Calculated properties

GGA-PBEsol run on hexagonal Gd2O2S (space group P-3m1), (11-20) surface, 5.7 Å film finished: largest spin moment on one atom = 6.852 μB
LAK run on SnGe2SeTe2 (space group Cm, monoclinic), (010) surface, 8.4 Å thick film (remark: doubtful: the k-mesh, or the interpolation on it, may be too coarse) finished: calculated band gap = 0.50 eV
HSE run on SiC, P on the Si site (P_Si) in a sheet, doped with 2.78% phosphorus finished: electron affinity = 2.39 eV
GGA-PBEsol run on TiNb2Si2 (space group P4/mbm, tetragonal) finished: density of states within about 0.2 eV of the Fermi level = 0.284 states/eV per atom, shear modulus (Hill average) = 132.1 GPa, Young's modulus (Hill average) = 322.8 GPa, elastic constant C11 = 366.0 GPa, elastic constant C12 = 102.1 GPa, elastic constant C13 = 120.5 GPa
r²SCAN run on PuCl3 (space group P63/m, hexagonal), (0001) surface, 6.2 Å thick film (remark: doubtful) finished: work function = 4.79 eV
r²SCAN run on AgAsO3 (space group R-3, rhombohedral), (10-11) surface, 12.4 Å thick film (remark: doubtful: it includes the strain energy of another functional's geometry) finished: surface energy = 0.61 J/m²
AM05 run on InAl3PAs3 (space group Pmm2, orthorhombic), Ga on the Al site (Ga_Al) (site 3 of 3), substitution level 1/12 (remark: doubtful: it includes the strain energy of another functional's geometry) finished: substitution energy = 0.23 eV
GGA-PBEsol run on MoNi2Si2 (space group P4/mbm, tetragonal) finished: lowest optical phonon at the zone centre (negative if imaginary) = 83.90 cm⁻¹